{"formula": "ordered ReS1.5Te0.5", "sg": "#2", "case": "chlorine-on-sulfur substitution (Cl_S) (site 2 of 3), 1/18 substitution", "xc": "rVV10", "substitution energy E_sub [eV]": 1.54}
{"formula": "Y2Pd5Si2", "sg": "P4/mmm", "case": "As substituting for Si, 1 in 8", "xc": "HSE06", "substitution energy E_sub [eV]": 0.04}
{"formula": "B20 cobalt monosilicide", "case": "antimony-on-cobalt substitution (Sb_Co), 1/16 substitution", "xc": "r2SCAN+rVV10", "substitution energy E_sub [eV]": 6.86}
{"formula": "SrNbIr", "sg": "#129", "case": "tungsten-on-niobium substitution (W_Nb), 1/8 substitution", "xc": "vdW-DF-cx", "remark": "doubtful: it includes the strain energy of another functional's geometry", "substitution energy E_sub [eV]": 0.84}
{"formula": "Cu2HgSiS4", "sg": "Pmn21", "case": "Mn substituting for Si, 1 in 4", "xc": "PBEsol", "substitution energy E_sub [eV]": 1.00}
{"formula": "FeBi2HfO6", "sg": "#14", "case": "lead-on-bismuth substitution (Pb_Bi), 1/8 substitution", "xc": "r2SCAN", "substitution energy E_sub [eV]": -0.83}
{"formula": "ordered Cd0.2Hg0.8Se0.4Te0.6", "sg": "#22", "case": "bismuth-on-tellurium substitution (Bi_Te) (next to 4 Hg), 1/9 substitution", "xc": "r2SCAN+D4", "remark": "doubtful: it includes the strain energy of another functional's geometry", "substitution energy E_sub [eV]": 1.39}
{"formula": "MgAg6Al", "sg": "#123", "case": "mercury-on-aluminum substitution (Hg_Al), 1/4 substitution", "xc": "optPBE-vdW", "remark": "doubtful: it includes the strain energy of another functional's geometry", "substitution energy E_sub [eV]": 0.43}